Calculated properties

B3LYP-D4/C-PCM gives the second intermediate in the aqueous cleavage of the Si-C bond of Si(OH)3-C(SiH3)3 (a cluster model of SiC or SiCO) by HF (3 further explicit waters, etchant at 1 mol/L, associative path; at this point: with the bond broken and a new group on the center) a Si-C distance (bond to the leaving group) of 4.751 Å, a Si-F distance (new bond) of 1.608 Å and an angle between the new bond and the bond to the leaving group of 152 degrees. r2SCAN predicts that the 13 non-hydroxyl O atoms (those within 4 Å of the defect) at interstitial H (charge +1; as a hydroxyl; nearest metals Ga at 2.4 Å, In at 2.6 Å, Ga at 2.9 Å, In at 3.0 Å and In at 3.2 Å) in amorphous oxide of In and Ga in the atomic ratio 1:1 (remark: not checked against measurements; a learned potential made the glass; without the cell's charged background, about 0.2 eV higher per unit of positive charge) has a mean initial-state O 1s binding-energy shift (relative to the same atoms without the defect) of 0.15 eV. r2SCAN gives an O atom (bonded to 1 In, 1 Ga and 2 Zn; 3.43 Å from the defect) at an O vacancy (charge +2; the missing O was bonded to 1 Ga and 3 Zn; nearest metals Zn at 2.1 Å, Zn at 2.6 Å, Zn at 2.7 Å, Ga at 2.9 Å and In at 3.5 Å) in amorphous InGaZnO4 (remark: such values missed their lab check; a learned potential made the glass) a quadrupole coupling C_Q of ¹⁷O of 1.89 MHz and a field-gradient asymmetry η of 0.85. harmonic transition-state theory on RPBE//rev-vdW-DF2 predicts that the reaction Ru(chd)(CO)3* → Ru(cyclo[CH2CHCHCHCHCH])(CO)3* + H* on Ru/Si-terminated CsCl-type RuSi(110) (chd: 1,3-cyclohexadiene) (remark: the barrier may be too low, as DFT didn't follow the whole path; the reactant is unbound in this method, so this means little) has a log10 of the forward rate constant in s⁻¹ (200 °C) of 3.4, a log10 of the forward rate constant in s⁻¹ (300 °C) of 5.2 and a log10 of the forward rate constant in s⁻¹ (400 °C) of 6.4. r2SCAN on r2SCAN+rVV10 geometries predicts that one CO molecule in non-crystalline silicon oxycarbide containing 9 atom % C but no H (simulation cell Si42C10O64) (deepest energy well in a single cell, centered 3.41 Å from the closest atom of the undisturbed matrix, with a closest O–O contact of 3.17 Å) (remark: not checked against measurements; the glass is a bond-switching model; for the intact gas, which may also react with the glass) has a solution energy (from the free gas, negative if bound) of -0.12 eV. r2SCAN with HSE06 band edges gives a carbon substitutional on nitrogen in monoclinic ordered Sc0.125Al0.875N in #8 (ordered alloy, site 4b, coordination 3 Al + 1 Sc, mean host bond length 1.91 Å) (remark: an unsure finite-size correction; the host's gap may be too narrow; this method missed its lab check) a transition level above valence band (+4/+3) of 0.57 eV, a transition level below conduction band (+4/+3) of 4.78 eV, a transition level above valence band (+3/+1) of 0.74 eV and a transition level below conduction band (+3/+1) of 4.60 eV. r2SCAN+rVV10//rev-vdW-DF2 gives surface-bound SiI2 on silicon-terminated tetragonal WSi2(112) (remark: the same calculation in rev-vdW-DF2 missed its lab check; a pose with a barely broken bond is lower; some starts fell apart, so it may be short-lived) an adsorption energy (negative if bound) of -2.84 eV and a formation energy (against HI(g), SiH4(g) and H2(g)) of -2.66 eV. r2SCAN+rVV10 predicts that layered hexagonal (held flat) Zn0.67Mg0.33O with uncompensated vacancies on 6.25% of the O sites (stress-free, one quasi-random Zn32Mg16O45 cell) has a volume per cation site of 21.80 Å³ and a c/a ratio of 1.280. optB88-vdW//rev-vdW-DF2 gives the reaction Ta(HI)N* → TaN* + HI* on N-terminated ε-TaN(10-11) (remark: this method puts whole depositions too far uphill) a reaction energy (each species adsorbed separately) of -0.33 eV. r2SCAN+rVV10 gives one Pt atom adsorbed on 2% biaxially tensile-strained free-standing pristine monolayer h-BN (at its adsorption site) (remark: this method missed its lab check) a distance from the sheet's mid-plane of 1.97 Å. ωB97M-V//r2SCAN+rVV10 predicts that the reaction [C2H3O2]* + Hf(NO3)4 → NO3* + [C2H3O2]Hf(NO3)3 at a full inhibitor layer of acetic acid (bound by AcOH + OH* → C2H3O2* + H2O; 3.4 per nm²), less one molecule per cell, on amorphous SiO2 with 4.1 OH per 100 Å² of surface (surface cell area 1.45 nm²) (remark: not checked against measurements; one patch of a glass that a learned potential made; the slab has a lower form) has a transition-state energy (relative to the separated reactants) of 0.50 eV, an activation barrier (from the adsorbed state) of 1.99 eV, a reaction energy (from the separated reactants to the adsorbed products) of -0.53 eV and a reaction energy (from the separated reactants to the separated products) of 0.14 eV. r2SCAN predicts that C54 TiSi2 with Cl substituted on Si sites at the (113) twin boundary (substituting on the most open Si site, one solute atom per 0.72 nm², with a the shortest axis and c the longest) (remark: not checked against measurements) has a segregation energy from a substitutional site in bulk TiSi2 (negative if bound) of -0.94 eV. r2SCAN on r2SCAN+rVV10 geometries predicts that a surface Ir atom (bonded to 9 Ir, and to O of the adsorbate; 0.1 Å above the adsorbate-free surface's top heavy atom; one of 3 alike) beside reacted N2O (split into N2 (on Ir) and O (on Ir)) on clean Ir(111) surface (areal coverage of 0.98 per square nanometer) (remark: other products may be lower) has a Bader charge of Ir (ground state) of 0.18 e, a Bader charge of Ir (with the core hole, counting its charge) of 0.02 e and a range of the initial-state Ir 4f7/2 shifts over the like atoms (highest less lowest) of 0.06 eV. RPBE gives an Ga3≡N• dangling bond near the Al2O3/Al0.25Ga0.75N(0001) interface (1.0 Å into the Al0.25Ga0.75N from interface 2, the N face, (000-1), of Al0.25Ga0.75N against Al2O3, total charge 0, reaction: N• + H2 → N-H + H) (remark: one path at one site in one model; the start was held apart, and is no minimum; not checked against measurements) a reaction energy (final less initial state) of -0.57 eV. LAK on r2SCAN geometries gives a Zn atom (bonded to 4 O; 3.83 Å from the defect) at interstitial H (charge +1; as a hydroxyl; nearest metals In at 2.6 Å, In at 2.6 Å, In at 3.0 Å, Ga at 3.2 Å and In at 3.8 Å) in amorphous phase of In-Ga-Zn-O with 3:1:1 cation stoichiometry (remark: such values missed their lab check; a learned potential made the glass) a quadrupole coupling C_Q of ⁶⁷Zn of 33.1 MHz. r2SCAN on r2SCAN+rVV10 geometries predicts that reacted AlCl3 (split into AlCl2 (on Rh) and Cl (on Rh)) on clean Rh(111) surface (areal coverage of 1.01 per square nanometer) (remark: other products may be lower) has a work function with the adsorbate of 5.53 eV. PBEsol + dilute-defect thermodynamics predicts that hexagonal Ti5Si3 in #193 (0.2 at.% Si-rich) (remark: the same calculation in r2SCAN missed its lab check on diffusion in compounds) has an effective activation energy at 300 °C of diffusion by the Si vacancy, formation plus migration (along c) of 5.80 eV, an effective activation energy at 300 °C of diffusion by the Ti vacancy, formation plus migration (along c) of 3.56 eV, an effective activation energy at 300 °C of diffusion by the Ti antisite-vacancy pair, formation plus migration (along c) of 9.32 eV, an effective activation energy at 300 °C of diffusion by the divacancy, formation plus migration (along c) of 6.07 eV, an effective activation energy at 300 °C of diffusion by the Si interstitial, formation plus migration (along c) of 2.50 eV and an effective activation energy at 300 °C of diffusion by the Ti interstitial, formation plus migration (along c) of 3.92 eV. ωB97M-V//ωB97X-D3(BJ) predicts that the gas-phase dissociative ionization e⁻ + RhCp(C2H4) → RhCp + C2H4⁺ + 2 e⁻ (remark: not checked against measurements) has a thermochemical threshold energy at 0 K of 11.89 eV. PBEsol gives interstitial hydrogen in monoclinic HfO2 in #14 (charge state +1) a distance from H to O (the nearest O) of 1.00 Å, a stretching force constant between H and O (the nearest O) of 35.6 eV/Å², a distance from H to O (the 2nd nearest O) of 1.86 Å, a stretching force constant between H and O (the 2nd nearest O) of -1.1 eV/Å², a distance from H to O (the 3rd nearest O) of 2.24 Å and a stretching force constant between H and O (the 3rd nearest O) of -0.6 eV/Å². r2SCAN gives S substituting for Al at the coincidence interface of RuAl(110) with Si-terminated 3C-SiC(111) (substituting on the most compressed Al site, one solute atom per 1.64 nm², matched at 13:20 surface cells, rotated by 16.1°, SiC strained by 0.8% and -1.3%) (remark: not checked against measurements; an idealized interface, with no sites tried inside the SiC; the host has moments that may be an artifact) a segregation energy from a substitutional site in bulk RuAl (negative if bound) of -0.02 eV. r2SCAN+rVV10 predicts that the reaction SiH2Cl2(g) → SiH2Cl* + Cl* (dissociative adsorption) at the two atoms of one dimer (bare Si and bare Si) on H-covered silicon (001) surface with 2×1 periodicity, apart from the reaction site, containing one subsurface Sn atom just under the reaction site (2.36 nm² supercell) has a Si-Si distance at the transition state (a bond that the reaction forms) of 2.98 Å, a Cl-Si distance at the transition state (a bond that the reaction forms) of 2.38 Å, a Si-Cl distance at the transition state (a bond that the reaction breaks) of 2.18 Å and a lower bound on the transition state's imaginary frequency of 59 cm-1. transition-state theory on optB88-vdW//r2SCAN+rVV10 gives the reaction N-H* + Hf(NEtMe)4 → N-Hf(NEtMe)3* + HNEtMe (Hf(NEtMe)4 = tetrakis(ethylmethylamido)hafnium) on AlN(0001) surface terminated by NH2 on three quarters of the top Al and by NH3 on the remaining quarter (10 Pa gas pressure, 1.00 nm² cell) (remark: r2SCAN+rVV10 missed its lab check on sticking probabilities; crowded by its periodic images; the polar slab has an unscreened field) a Arrhenius activation energy of the reaction from the adsorbed state (250 °C) of 1.02 eV, a log10 of the rate constant of the reaction from the adsorbed state in s⁻¹ (250 °C) of 1.4, a log10 of the reverse rate constant in s⁻¹ (250 °C) of 12.9 and a log10 of the reaction probability per collision (250 °C) of -6.9. r2SCAN+rVV10 gives Au6/Cu(111) (not reacted with the substrate) (remark: this method missed its lab check; a larger cell may hold a lower, longer shape) an energy of the heaped or upright form less the flat-lying form of 0.44 eV. CCSD(T)//ωB97X-D3(BJ) predicts that the dissociative (e,2e) ionization of gas-phase Ti(NH2) to Ti⁺ and neutral NH2 (remark: not checked against measurements) has a thermochemical threshold energy at 0 K of 10.34 eV. rev-vdW-DF2 gives the reaction CCHCHCHCH(C)O* + O* → CCHCCHCH(C)O* + OH* on Ru(10-15) (remark: not checked against measurements) a reaction energy (each species adsorbed separately) of 0.82 eV. r2SCAN gives cleavage fracture on (110) planes in cubic AlFe in #221 (iron and aluminum in the top layer of each fracture surface, split between planes spaced 2.01 Å apart) (remark: not checked against measurements; a lower, probably false magnetic state was set aside) a relaxed work of separation (both faces together, in the 1×1 cell) of 4.83 J/m², a rigid work of separation (both faces together, unrelaxed) of 5.28 J/m², a peak traction (in rigid separation) of 38.2 GPa, an opening at the peak traction of 0.6 Å and a rigid work of separation per broken bond of 0.47 eV. r2SCAN with HSE06 band edges gives a titanium substitutional on calcium in fluorite CaF2 (growth conditions chosen to minimise the dopant's formation energy, chemical potentials of -0.19 eV (Ti) and -3.08 eV (Ca) referenced to the elements) (remark: not checked against measurements) a formation energy with Fermi level at valence band top (charge +2) of -9.41 eV, a formation energy with Fermi level at valence band top (charge +1) of -5.63 eV, a formation energy with Fermi level at valence band top (charge 0) of 0.23 eV, a formation energy with Fermi level at valence band top (charge -1) of 9.55 eV, a formation energy with Fermi level at valence band top (charge -2) of 18.58 eV and a formation energy with Fermi level in mid gap of -0.91 eV. HSE06 (partly with r2SCAN force constants) + T-matrix and Boltzmann transport gives interstitial iron in cubic diamond (C) (-1 charge state with 1 unpaired e⁻, excluding scattering by free carriers) (remark: the same calculation in r2SCAN missed its lab check on dopants that give free carriers; leaves out scattering by the defect's spin or reorientation; rough, as its spin state depends on the k-points) a lattice thermal conductivity at 300 K (1e17 defects/cm³) of 2580 W/(m K), a lattice thermal conductivity at 300 K (1e18 defects/cm³) of 2270 W/(m K), a lattice thermal conductivity at 300 K (1e19 defects/cm³) of 1190 W/(m K) and a lattice thermal conductivity at 300 K (1e20 defects/cm³) of 304 W/(m K). HSE06 predicts that vacancy-compensated Mg-doped wurtzite Al0.67Sc0.33N (Mg on 18.8% of cation sites, vacancies on 6.25% of N sites) (fully relaxed, single Al23Sc16Mg9N45 SQS) has a longitudinal sound speed along c at open circuit of 7.71 km/s. r2SCAN with HSE06 band edges gives Fe on Zr's site in monoclinic ZrO2 in P21/c (remark: such peaks were too low in GaN; this method missed its lab check on levels) an emission peak if radiative (hole capture at charge -2) of 2.98 eV. HSE06 on r2SCAN geometries gives the Shockley partial with its Burgers vector at 90° to the dislocation line in cubic Si in #227 (Burgers vector 1/6⟨112⟩, line along ⟨110⟩, glide plane (111), core structure: glide set, with the double-period reconstruction, dipole array with cores 19 Å apart) (remark: not checked against measurements) a line energy (core, elastic and stacking fault parts) of 0.541 eV/Å. B3LYP-D4/C-PCM with no outer waters gives [WOCl2(OH)(H2O)2]⁰(aq) (spin doublet, distorted octahedral coordination) a highest harmonic wavenumber of 3820 cm-1.